DFT results

Crystal  Symmetry  Case  Functional  Remark  Result
bilayer of GaSe-type GaInSe2 (Se-Ga-In-Se from the bottom) on SnSe2 midway between AbC AccA and AbC BaaB stacking  -  site letters run upward, cations lowercase and anions uppercase, layers constrained to equal in-plane lattice constants  optB86b-vdW  not checked against measurements  electrostatic potential of the top vacuum region relative to the bottom one -149.9 mV
VN  P-6m2, hexagonal  tin at the nitrogen position  RPBE on r2SCAN geometries  not checked against measurements  E_sol(Sn) vs. bulk Sn and N2 11.59 eV
reaction AlH3(N(CH3)3)* → AlH2(N(CH3)3)* + H* on Al-terminated γ-TiAl(110) precovered with 3.7 N(CH3)2 per nm²  -  slab area 1.37 × 10⁻¹⁴ cm² per cell  optB88-vdW//rev-vdW-DF2  the same calculation in rev-vdW-DF2 missed its lab check on clean surfaces' barriers; the layer rearranges into a higher form than its reference, and a lower one may exist  energy of the activated complex relative to the reactant in the gas phase -1.27 eV; difference in gas-referenced transition-state energy between the covered and clean surfaces (covered − clean) 0.28 eV
V2AlC  P63/mmc, hexagonal  Fe_{i} diffusion  r2SCAN  not checked against measurements  in-plane migration barrier, (001) plane 0.33 eV; upper bound on the barrier to 3D long-range migration, E_m 4.74 eV; highest saddle-point energy along the Fe diffusion path relative to bulk Fe 3.45 eV
amorphous In-Ga-Zn oxide (In:Ga:Zn = 1:3:2)  -  O atom (bonded to 1 In, 1 Ga and 2 Zn; 3.84 Å from the defect) at interstitial H (charge -1; as H on metal; nearest metals Zn at 1.8 Å, In at 2.0 Å, Zn at 2.6 Å, Ga at 2.8 Å and Ga at 2.9 Å)  LAK on r2SCAN geometries  such values missed their lab check; a learned potential made the glass; usually not the lowest form at this charge  NQCC C_Q for ¹⁷O 3.43 MHz
wurtzite GaN  P63mc  B on Ga's site next to Li on Ga's site, charge -2, C1 symmetry, local vibrational mode: the 7th highest of 8 found about its light atoms, in a phonon gap  r2SCAN  its lab check passed, but had no case like this; further local modes may be missing  mode frequency (harmonic) 466 1/cm; harmonic LVM frequency for ¹⁰B instead of ¹¹B at the defect B site 469 1/cm
α-cristobalite SiO2(101) with 4.9 single silanols per nm²  -  reaction OH* + AcOH → OAc* + H2O (surface group's replacement), 1.63 nm² cell  transition-state theory on RPBE//r2SCAN+rVV10  not checked against measurements  decadic logarithm of the rate of passage over the barrier (s⁻¹ per empty site) starting from gas at 1 Torr and 100 °C -16.5; decadic logarithm of the rate of passage over the barrier (s⁻¹ per empty site) starting from gas at 1 Torr and 200 °C -13.0; decadic logarithm of the rate of passage over the barrier (s⁻¹ per empty site) starting from gas at 1 Torr and 300 °C -10.6; decadic logarithm of the rate of passage over the barrier (s⁻¹ per empty site) starting from gas at 1 Torr and 400 °C -9.0; log10 of the first-order rate constant in s⁻¹ for barrier crossing from the adsorbed state at 100 °C -7.7; log10 of the first-order rate constant in s⁻¹ for barrier crossing from the adsorbed state at 200 °C -3.5
β-Si3N4(0001) with 6.0 NH2 and 6.0 NH per nm²  -  etch step (*N)SiF3 + HF(g) + H2O(g) → *NH + H2O(g) + SiF4(g) (HF breaking the last Si-N back bond, with H2O as the proton's relay; once the site has reacted with 2 HF; the site also has a dative bond), 1.50 nm² cell  RPBE//r2SCAN+rVV10  r2SCAN+rVV10 missed its lab check on barriers; the reference surface relaxed to a lower form  barrier height measured from the adsorbed state 1.25 eV; energy of the transition state relative to the isolated reactants 0.82 eV; reverse activation energy from the adsorbed products 1.98 eV; largest cumulative energy rise from any state to a later one on the reaction and desorption pathway 1.25 eV
zinc-blende InP  F-43m, cubic  sulfur–beryllium complex (S_{P}–Be_{In}), charge 0, C3v symmetry, local vibrational mode: the 5th highest of 6, mostly of atoms other than the defect's Be, 2-fold degenerate, in a phonon gap  r2SCAN  its lab check passed, but had no case like this  mode frequency (harmonic) 228 1/cm
the reaction cyclo[CCH(O)CH2CH2CCHCH2CH2]* + O* → cyclo[CCH(O)CH2CH2CCHCHCH2]* + OH* on Rh(100)  -  -  harmonic transition-state theory on RPBE//rev-vdW-DF2  a lower path, on which other bonds change too, may exist  log10 of the forward rate constant in s⁻¹ at 200 °C, per site at unit coverages -0.9; log10 of the forward rate constant in s⁻¹ at 300 °C, per site at unit coverages 1.6; log10 of the forward rate constant in s⁻¹ at 400 °C, per site at unit coverages 3.3; lg(k_rev/s⁻¹) at 300 °C, site-normalised, unit coverages -3.6
wet-etch step in which HF in water breaks the V-O bond of the V2O5 cluster model VO(OH)2-OVO(OH)2  -  +3 explicit H₂O, c(etchant) = 1 mol/L, metal first coordinates the entering group, alternative to the most favorable path found  ωB97M-V/SMD//B3LYP-D4  this method missed its lab check; the metal has fewer neighbors than in many solids, so may react far more easily than its film; the metal may hold too few waters; ωB97M-V's barriers on metals are below measured ones; forms with a further bridge, which can be much lower, were left out  Gibbs free energy barrier at 25 °C (largest rise from the reactants or any preceding minimum) 55.9 kJ mol⁻¹
Ni2Al3  P-3m1, trigonal  nitrogen in an interstitial position, alternative low-energy N site with 4 Al neighbours, off-lattice Ni relaxation, 1.32 Å from the closest ideal Ni position  r2SCAN  not checked against measurements; the lowest interstitial has a host atom off its site, which may take a high barrier to reach  relative energy above the r2SCAN lowest-energy site, where N has 4 Al nearest neighbors and host Ni atoms are relaxed off their lattice sites, no ZPE 0.03 eV
Br-covered Nb(110) at a coverage of 6.5 Br atoms/nm², starting from the clean surface  -  removal of one surface atom as Nb(g), periodic surface cell, 0.92 nm² in area  r2SCAN+rVV10  not checked against measurements; an upper bound  removal energy at the easiest site found, with any ligands taken from the surface 8.13 eV
O-doped BAs (F-43m, 3.12% of As sites substituted, 1.1×10²¹ cm⁻³)  -  periodic impurities in the neutral charge state, lattice vectors from r2SCAN before doping, defect point group C_2v, SOC off  HSE06 on r2SCAN geometries  not checked against measurements  theoretical intrinsic band gap of the host material 1.825 eV
Ru self-diffusion along the coincidence interface of Ru(0001) with β-Si3N4(0001)  -  lattices matched 25:3 by surface cells, in-plane rotation 30°, Si3N4 lattice strained to fit by 2.6% and 2.6%  RPBE  the same calculation in r2SCAN missed its lab check; an idealized interface  diffusion barrier of the Ru self-interstitial along [2-1-10] 2.20 eV; diffusion barrier of the Ru self-interstitial along [01-10] 2.20 eV
tetragonal P42/nmc ZrO2 with La and V substituting 6.25% and 6.25% of the cations, respectively  -  zero pressure, one Zr28La2V2O64 SQS  LDA  not checked against measurements  theoretical band gap (counting any defect levels) 2.4 eV
reaction Ni(tmeda)Cl2* → Ni(CH3N(CH3)CH2CHN(CH3)CH3)Cl2* + H* on Ni/Si-terminated NiSi(010) (axes b < a < c)  -  tmeda: tetramethylethylenediamine  rev-vdW-DF2  this method missed its lab check; the surface itself rearranges; the path may rise further; a lower path, on which other bonds change too, may exist; it probably has a faster way to split; only an estimate, as no saddle converged; further bonds break past the saddle  activation energy from the adsorbed reactant 1.40 eV; energy of the activated complex relative to the reactant in the gas phase -1.57 eV
monolayer MoSe2  -  etch step F2(g) → 2 F (together on 1 Se) (F2 breaking its F-F bond), simulation box with 1.51 nm² in-plane area  HSE06-D3(BJ)//r2SCAN+rVV10  not checked against measurements  product energy relative to the separated reactants -1.93 eV
α-Al2O3  R-3c, rhombohedral  nitrogen at the oxygen position, total magnetization (μB): 1 for q = +4, 0 for q = +3  HISS  it has rearranged away from the named sites; the same atoms are lower as another defect; an unsure charge correction; such values missed their lab check  energy released on relaxing charge state +4 from the equilibrium geometry of charge state +3 to its own 1.89 eV; Huang–Rhys factor on the q = +4 potential energy surface, starting from the q = +3 structure 29; accepting-mode phonon energy ħΩ for charge state +4, along the +4/+3 configuration coordinate 60 meV; energy released on relaxing charge state +3 from the equilibrium geometry of charge state +4 to its own 2.01 eV; Huang–Rhys factor on the q = +3 potential energy surface, starting from the q = +4 structure 30; accepting-mode phonon energy ħΩ for charge state +3, along the +4/+3 configuration coordinate 61 meV
amorphous In-Ga-Zn oxide (In:Ga:Zn = 3:2:1)  -  O atom (bonded to 3 In and 1 Zn at 2.08 to 2.24 Å), defect-free, quenched sample 4  r2SCAN with semicore states  such values missed their lab check; a learned potential made the glass  NQCC C_Q for ¹⁷O 3.39 MHz
regular Si-O bond near the interface of orthorhombic HfO2(100) on amorphous SiO2  -  0.6 Å into the amorphous SiO2 from interface 1, total charge 0, reaction: Si-O + H2 → Si-H + H-O  r2SCAN + harmonic transition-state theory  one path at one site in one model; may include a change elsewhere in the stack; only H's modes are counted; no tunnelling; not checked against measurements  k_H/k_D for the forward reaction at 125 °C 0.8; k_H/k_D for the forward reaction at 400 °C 1.2; k_r,H/k_r,D at 125 °C 2.2; k_r,H/k_r,D at 400 °C 1.6
am-In2O3  -  In atom (bonded to 6 O at 2.09 to 2.34 Å), pristine, quenched model 6  r2SCAN with semicore states  such values missed their lab check, which had only other elements; a learned potential made the glass  nuclear quadrupole interaction constant C_Q(¹¹⁵In) 171 MHz
gaseous MoCl2F3  -  -  ωB97X-D3(BJ)  -  electric dipole magnitude 0.32 D
adsorbate-free monoclinic WO3(001)  -  reaction H2 → H* + H* (dissociative adsorption), slab model with a 1.08 nm² lateral cell  HSE06-D3(BJ)//r2SCAN+rVV10  r2SCAN+rVV10 missed its lab check on barriers  ΔE‡ (from the adsorbed state) 1.18 eV; apparent activation energy (TS relative to the separated reactants) 1.00 eV; activation energy of the reverse reaction -0.04 eV; overall energy barrier (largest rise from any state to a later one) 1.22 eV